PET-MAD-S 1.6 (machine-learned potential) predicts that rhombohedral ZnMgTe2 in R3m has a lowest optical-branch frequency at the BZ center (negative for an imaginary mode) of 43.28 cm^-1. PBEsol gives monoclinic Zn7MgO8 in C2/m (-0.5% biaxial strain in the (001) plane) a unit-cell parameter a of 9.952 Å, a unit cell dimension b of 3.004 Å, a cell length c of 10.49 Å, a ρ_calc of 6.552 g/cc, a mean nearest-neighbor separation of 2.120 Å and a shortest Mg–X distance (X in the first shell) of 2.101 Å. PBE gives NdNi4B4 in P42/n a unit-cell parameter a of 7.222 Å and a cell length c of 3.734 Å. PBE gives Fe3CoB4 in Pm (+3% uniaxial strain along [010]) an electronic DOS in a window of about ±0.2 eV centered on the Fermi energy of 0.738 states/eV per atom, a spin polarisation in the vicinity of the Fermi level of -74.35 %, a largest on-site spin moment of 1.250 μ_B, an E_strained − E_unstrained of 5.808 meV/atom and a tension-positive uniaxial stress of 7.498 GPa. PBE gives tetragonal Mn2CsB2 in I4/mmm (on the lattice of CsMn2P2) a net spin moment of 0.73 Bohr magnetons per atom. CHGNet 0.3.0 (machine-learned potential) gives hexagonal Ni3Nb3GeSi2 in P-62m (at 12 GPa) a volume per atom of 13.2 Å³ per atom. PBE gives orthorhombic CaCO3 (calcium carbonate) in Pnma a unit-cell parameter a of 6.668 Å, a unit cell dimension b of 8.506 Å, a cell length c of 4.535 Å, a ρ_calc of 2.585 g/cc and a mean nearest-neighbor separation of 1.512 Å. When it is measured, a = 4.95 Å (oP20, on the paper's own axes) and the density is 2.93 g/cm³ (aragonite, mineral specific gravity). PBEsol predicts that orthorhombic Sn3GeSi2N8 in Imm2 has a unit-cell parameter a of 5.977 Å, a unit cell dimension b of 6.068 Å, a cell length c of 8.493 Å, a ρ_calc of 6.436 g/cc, a mean nearest-neighbor separation of 1.948 Å and a shortest Si–X distance (X in the first shell) of 1.863 Å. PBEsol predicts that trigonal Li5NaSb2 in P3m1 has an E_form of -0.59 eV per atom. mBJ predicts that MgZrO3 in P4mm (remark: doubtful) has an electron effective mass of 1.07 m0. rev-vdW-DF2 predicts that trigonal Ge2SbAsTe5 in P3m1 has a volume per atom of 28.8 Å³ per atom. PET-OMat-S (machine-learned potential) gives monoclinic Al5NP3As in Cm an E_form of -0.62 eV per atom.